Simulation summary

YAl3N4 (space group I-42m), on the lattice of YGa3N4 by DFT (r2SCAN) => low-frequency dielectric constant 11.0
Mg$_{4}$STe$_{3}$ (space group Cm, no. 8) by DFT (r2SCAN) => low-frequency dielectric constant 7.3
Pb$_{2}$Sb$_{2}$O$_{4}$BrCl (space group Amm2, no. 38), +1.6% strain applied along the [001] axis by DFT (r2SCAN) => low-frequency dielectric constant 28.0
magnesium zinc telluride MgZnTe$_{2}$ (space group P$\bar{4}$m2, no. 115), -1.5% equibiaxial strain in (001) by DFT (r2SCAN) => low-frequency dielectric constant 8.8